{"formula": "Tm2CdGe2", "sg": "P4/mbm", "xc": "r2SCAN", "cell volume per atom [Å3/atom]": 21}
{"formula": "Nowotny–Juza LiMgAs", "xc": "r2SCAN+rVV10", "lattice thermal conductivity along the most conductive direction at 300 K (BTE, r2SCAN) [W m⁻¹ K⁻¹]": 11.13}
{"formula": "V2MoOs", "sg": "Fm-3m", "xc": "G0W0@r2SCAN", "inelastic lifetime τ of 2 eV electrons in the G0W0 approximation [fs]": 7.6, "mean free path for inelastic scattering of 2 eV electrons at the G0W0 level [nm]": 2.09, "mean free path for inelastic scattering of 5 eV electrons at the G0W0 level [nm]": 1.4, "G0W0 quasiparticle lifetime of holes 2 eV below the Fermi level [fs]": 11.1, "hole IMFP at 2 eV (G0W0) [nm]": 4.7}
{"formula": "Sc8GaS4", "sg": "I4/m", "xc": "r2SCAN", "net spin moment [μB/atom]": 0.0}
{"formula": "ordered Mg0.2Hg0.8Te", "sg": "I-4", "case": "temperature: 300, mass of: Mg, mass: 200.6", "xc": "Boltzmann equation in the hybrid HSE06, with Mg's mass set to 200.6", "average lattice thermal conductivity at 300 K from the Boltzmann transport equation (HSE06, mass of one element changed) [W m⁻¹ K⁻¹]": 1.22, "lattice thermal conductivity along the most conductive direction at 300 K from the Boltzmann transport equation (HSE06, atomic mass of one element changed) [W m⁻¹ K⁻¹]": 1.25, "lattice thermal conductivity along the least conductive direction at 300 K (BTE, HSE06, atomic mass of one element changed) [W m⁻¹ K⁻¹]": 1.17, "phonon thermal conductivity anisotropy (highest/lowest direction) at 300 K from the Boltzmann equation in HSE06, with mass substitution on one element": 1.06, "average isotopically pure lattice thermal conductivity at 300 K (BTE, HSE06, atomic mass of one element changed) [W m⁻¹ K⁻¹]": 1.22, "mean relative phonon linewidth at 300 K (BTE, HSE06, one element's mass changed) [%]": 4.58}
{"formula": "BaSr4O5", "sg": "C2/m", "case": "(201) surface", "xc": "r2SCAN", "surface energy per unit area [J m-2]": 0.7}
{"formula": "Cu3Cr4Te8", "sg": "Imm2", "xc": "r2SCAN, from the optical spectrum", "free-carrier plasma frequency ωp [eV]": 2.17}
{"formula": "SrRhAl4", "sg": "Pmma", "xc": "r2SCAN+rVV10, from the optical spectrum", "free-carrier plasma frequency ωp [eV]": 4.02}
{"formula": "Zr2ZnSb3", "sg": "P-4m2", "xc": "r2SCAN+rVV10, with independent particles", "Im(ñ) of the film at 193 nm": 2.46, "Re(ñ) of the film at 193 nm": 1.28}
{"formula": "YScSe3", "sg": "Pnma", "xc": "r2SCAN", "formation energy per atom [eV per atom]": -2.1}
{"formula": "trigonal GeSb4Te7", "sg": "P-3m1", "xc": "HSE06+D3", "formation energy per atom [eV per atom]": -0.1, "measured": "formation enthalpy = -135.32 kJ/mol (layered tetradymite-like, 298 K, silver-saturated, extrapolated from 455-505 K, EMF of galvanic cells)"}
{"formula": "Ga3AlN4", "sg": "Pm", "xc": "Boltzmann equation in r2SCAN", "off-diagonal share of the lattice thermal conductivity at 300 K from r2SCAN Boltzmann transport [%]": 0.05, "κph anisotropy ratio (max/min, 300 K, r2SCAN-BTE)": 1.30, "κ_lat along the lowest-conductivity axis (T = 300 K, BTE, r²SCAN) [W m⁻¹ K⁻¹]": 126.41, "average phonon broadening relative to mode frequency at 300 K from the BTE with the r2SCAN functional [%]": 0.30, "average lattice thermal conductivity at 300 K (r2SCAN) [W m⁻¹ K⁻¹]": 141.2}
{"formula": "Cu2CdSiSe3S", "sg": "Cm", "xc": "HSE06", "formation energy per atom [eV per atom]": -0.6}
{"formula": "chalcostibite CuSbS2", "sg": "Pnma", "xc": "AMSET without the carriers' screening of phonons (r2SCAN's bands fitted to HSE06's, with spin-orbit coupling)", "AMSET electron drift mobility at T = 600 K [cm2/V·s]": 18, "AMSET-calculated power factor (PF) at 600 K, maximised over electron concentration [μW/(cm K²)]": 33.6, "AMSET thermopower at n = 10¹⁹ cm⁻³ and T = 600 K [μV/K]": -497, "peak n-type ZT at 600 K with an assumed lattice thermal conductivity": 1.17, "electron mobility μe at 600 K along the second-highest-mobility axis (AMSET) [cm2/V·s]": 23, "intrinsic electron–polar-phonon scattering rate at 600 K [per ps]": 130.1}
{"formula": "Ca2ZnTe2S", "sg": "Cmc2_1", "xc": "HSE06", "formation energy per atom [eV per atom]": -1.5}
{"formula": "Y2Cu2Si3", "sg": "Cmcm", "xc": "r2SCAN", "cell volume per atom [Å3/atom]": 17}
{"formula": "Ba2SiTe4", "sg": "P2_1/m", "xc": "HSE06", "calculated minimum direct energy gap [eV]": 1.90, "calculated Eg^SOC [eV]": 1.67}
{"formula": "Cu2Al2SeS3", "sg": "C2", "xc": "r2SCAN", "aa component of the lattice thermal conductivity tensor at 300 K (BTE with r2SCAN force constants) [W m⁻¹ K⁻¹]": 6.31, "b-axis lattice thermal conductivity at 300 K from the Boltzmann transport equation with r2SCAN [W m⁻¹ K⁻¹]": 5.76, "c-axis lattice thermal conductivity at 300 K from the Boltzmann transport equation with r2SCAN [W m⁻¹ K⁻¹]": 6.21, "phonon mean free path at which the normalized cumulative κL reaches 0.5 (BTE with r2SCAN, T = 300 K) [nm]": 203.3, "average lattice thermal conductivity κL at 300 K without isotope scattering (Boltzmann transport equation, r2SCAN) [W m⁻¹ K⁻¹]": 6.11, "fractional four-phonon contribution to the inverse lifetime of heat-carrying phonons at 300 K from Boltzmann transport theory at the r2SCAN level [%]": 11.7}
{"formula": "GeS2", "sg": "Fdd2", "xc": "r2SCAN", "aa component of the lattice thermal conductivity tensor at 300 K (BTE with r2SCAN force constants) [W m⁻¹ K⁻¹]": 1.24, "b-axis lattice thermal conductivity at 300 K from the Boltzmann transport equation with r2SCAN [W m⁻¹ K⁻¹]": 0.96, "c-axis lattice thermal conductivity at 300 K from the Boltzmann transport equation with r2SCAN [W m⁻¹ K⁻¹]": 0.53, "phonon mean free path at which the normalized cumulative κL reaches 0.5 (BTE with r2SCAN, T = 300 K) [nm]": 8.7, "average lattice thermal conductivity κL at 300 K without isotope scattering (Boltzmann transport equation, r2SCAN) [W m⁻¹ K⁻¹]": 0.93, "fractional four-phonon contribution to the inverse lifetime of heat-carrying phonons at 300 K from Boltzmann transport theory at the r2SCAN level [%]": 39.0}
{"formula": "BaAlGeF", "sg": "P4/nmm", "xc": "r2SCAN+rVV10", "width of the spectral range with hyperbolic behavior [eV]": 0.14, "C* value in CIELAB colour space": 14, "lightness in CIE L*a*b* colour space": 65, "redness (a*)": 2, "yellowness (b*)": -14, "solar absorptivity of a planar surface [%]": 68}
{"formula": "Ra5Nb4O15", "sg": "P-3m1", "xc": "HSE06", "calculated electronic band gap [eV]": 4.1}
{"formula": "Ho2Te3", "sg": "Fddd", "xc": "HSE06", "phonon thermal conductivity in the direction of highest conductivity at 300 K from HSE06 Boltzmann transport calculations [W m⁻¹ K⁻¹]": 2.25}
{"formula": "orthorhombic YAlO3", "xc": "r2SCAN", "aa component of the lattice thermal conductivity tensor at 300 K (BTE with r2SCAN force constants) [W m⁻¹ K⁻¹]": 9.74, "b-axis lattice thermal conductivity at 300 K from the Boltzmann transport equation with r2SCAN [W m⁻¹ K⁻¹]": 12.29, "c-axis lattice thermal conductivity at 300 K from the Boltzmann transport equation with r2SCAN [W m⁻¹ K⁻¹]": 11.84, "phonon mean free path at which the normalized cumulative κL reaches 0.5 (BTE with r2SCAN, T = 300 K) [nm]": 79.8, "average lattice thermal conductivity κL at 300 K without isotope scattering (Boltzmann transport equation, r2SCAN) [W m⁻¹ K⁻¹]": 11.32, "fractional four-phonon contribution to the inverse lifetime of heat-carrying phonons at 300 K from Boltzmann transport theory at the r2SCAN level [%]": 3.3, "measured": "thermal conductivity = 11 W/(m K) (orthorhombic)"}
{"formula": "Mg3WN4", "sg": "Pmn2_1", "xc": "MPB, on r2SCAN with the gap of HSE06", "minimum center-to-center spacing of two waveguides at a wavelength of 532 nm [nm]": 743}